Calculated properties

According to rev-vdW-DF2, an ordered monolayer of the aminosilane C12H29NSi (O-H* + R-SiMe2(NMe2) → O-SiMe2R* + HNMe2, R = octyl) on hydroxylated m-HfO$_{2}$(-111) (terminal OH: 2.3 per nm², bridging OH: 2.3 per nm²) (areal density 2.29 nm⁻², 1-molecule supercell) (remark: this kind of calculation missed its lab check; such tilts were far too large) has a chain tilt θ$_{t}$ away from the perpendicular to the surface of 65 degrees. At the rev-vdW-DF2 level, an ordered monolayer of the alcohol C12H26O (R-OH → RO* + ½ H2, R = dodecyl) on (111) face of bare iridium (areal density 3.93 nm⁻², 1-molecule supercell) (remark: this kind of calculation missed its lab check; such tilts were far too large) shows a chain tilt θ$_{t}$ away from the perpendicular to the surface of 48 degrees. According to rev-vdW-DF2, an ordered monolayer of the thiol C10H5F17S (R-SH → RS* + H*, R = 1H,1H,2H,2H-perfluorodecyl, H* on a surface anion) on bare tetragonal SrTiO3(001), SrO-ended (3.3 molecules per nm², 1 per cell) (remark: this kind of calculation missed its lab check; such tilts were far too large) has a chain tilt θ$_{t}$ away from the perpendicular to the surface of 29 degrees. According to rev-vdW-DF2, an ordered monolayer of the silanetriol C10H7F17O3Si (O-H* + R-Si(OH)3 → O-Si(OH)2R* + H2O, R = 1H,1H,2H,2H-perfluorodecyl) on Si(111), with one OH on each top Si atom (areal density 2.61 nm⁻², 1-molecule supercell) (remark: this kind of calculation missed its lab check; such tilts were far too large; the silanes aren't cross-linked) has a chain tilt θ$_{t}$ away from the perpendicular to the surface of 48 degrees. According to rev-vdW-DF2, an ordered monolayer of the carboxylic acid C9H18O2 (R-COOH → RCOO* + H*, R = octyl, H* on a surface anion) on bare MgO(100) (3.79 molecules per nm², 1 per cell) (remark: this kind of calculation missed its lab check; such tilts were far too large) has a chain tilt θ$_{t}$ away from the perpendicular to the surface of 49 degrees. At the rev-vdW-DF2 level, an ordered monolayer of the amine C8H19N (R-NH2 → RNH2*, R = octyl) on (111) face of bare rhodium (areal density 5.36 nm⁻², 1-molecule supercell) (remark: this kind of calculation missed its lab check; such tilts were far too large) shows a chain tilt θ$_{t}$ away from the perpendicular to the surface of 6 degrees. According to rev-vdW-DF2, an ordered monolayer of the phosphonic acid C18H39O3P (R-PO(OH)2 → RPO3H* + ½ H2, R = octadecyl) on (0001) face of bare cobalt (areal density 4.76 nm⁻², 1-molecule supercell) (remark: this kind of calculation missed its lab check; such tilts were far too large) has a chain tilt θ$_{t}$ away from the perpendicular to the surface of 32 degrees. At the rev-vdW-DF2 level, an ordered monolayer of the thiol C6H5F9S (R-SH → RS* + ½ H2, R = 1H,1H,2H,2H-perfluorohexyl) on (111) face of bare aluminum (areal density 3.63 nm⁻², 1-molecule supercell) (remark: this kind of calculation missed its lab check; such tilts were far too large) shows a chain tilt θ$_{t}$ away from the perpendicular to the surface of 38 degrees. According to rev-vdW-DF2, an ordered monolayer of the sulfonic acid C6H6O3S (R-SO3H → RSO3* + ½ H2, R = phenyl) on (111) face of bare gold (areal density 3.43 nm⁻², 1-molecule supercell) (remark: this kind of calculation missed its lab check; such tilts were far too large; without the herringbone reconstruction) has a chain tilt θ$_{t}$ away from the perpendicular to the surface of 1 degrees. At the rev-vdW-DF2 level, an ordered monolayer of the thiol C10H5F17S (R-SH → RS* + ½ H2, R = 1H,1H,2H,2H-perfluorodecyl) on (111) face of bare nickel (areal density 2.4 nm⁻², 1-molecule supercell) (remark: this kind of calculation missed its lab check; such tilts were far too large) shows a chain tilt θ$_{t}$ away from the perpendicular to the surface of 56 degrees. According to rev-vdW-DF2, an ordered monolayer of the sulfonic acid C8H18O3S (R-SO3H → RSO3* + H*, R = octyl, H* on a surface anion) on pristine (110) surface of rutile TiO$_{2}$ (areal density 2.61 nm⁻², 1-molecule supercell) (remark: this kind of calculation missed its lab check; sensitive to the slab's thickness; such tilts were far too large) has a chain tilt θ$_{t}$ away from the perpendicular to the surface of 61 degrees. At the rev-vdW-DF2 level, an ordered monolayer of the sulfonic acid C4H10O3S (R-SO3H → RSO3* + H*, R = butyl, H* on a surface anion) on bare α-Al2O3(1-102) (4.11 molecules per nm², 1 per cell) (remark: this kind of calculation missed its lab check; such tilts were far too large) shows a chain tilt θ$_{t}$ away from the perpendicular to the surface of 41 degrees.